At the SevenNet-0+D3(BJ) (machine-learned potential) level, In2Ga3AlN6 (P3m1) shows a VRH shear modulus G of 73.09 GPa, a modulus of elasticity (Hill average) of 191.6 GPa, a single-crystal elastic constant C11 of 268.0 GPa, a single-crystal elastic constant C12 of 125.0 GPa, a single-crystal elastic constant C13 of 104.6 GPa and a single-crystal elastic constant C33 of 317.0 GPa.
According to LDA, ScInGaN3 (Cm) (remark: doubtful) has a harmonic average of the effective mass of holes over crystal directions of 0.506 m_0.
According to PBEsol, scheelite-type ZrGeO4 (under biaxial strain of -1.2% in the (110) plane) has a calculated minimum direct band gap of 4.010 eV.
At the LDA level, YAlN2 (P3m1) shows a V/N of 14 Å³/atom.
According to r2SCAN, Ga7P2As5 (R3m) has a crystal density of 4.983 g/cm3, a mean nearest-neighbour (NN) spacing of 2.411 angstrom, a lattice parameter along the a axis of 3.963 angstrom, a length of lattice vector c of 67.96 angstrom and an average nearest-neighbor distance at the 4-coordinate Ga site of 2.427 angstrom.
According to PBEsol, Sr2CuTl2O6 (Cmce) (-0.8% strain applied along the [010] axis) has a lattice parameter along the a axis of 5.289 angstrom, a b of 22.33 angstrom, a length of lattice vector c of 5.326 angstrom, a crystal density of 7.852 g/cm3, a mean nearest-neighbour (NN) spacing of 2.102 angstrom and a shortest Tl nearest-neighbour distance of 2.038 angstrom.
According to GW (G0W0@PBE), LiF (Fm-3m) has a calculated energy gap of 13.6 eV. Experiment gives LiF (Fm-3m) a band gap of 13.6 eV (direct, at zone centre).
According to r2SCAN, MgCd4ZnTe6 (Cm) (+0.5% biaxial strain in the (001) plane) has a V/N of 34 Å³/atom.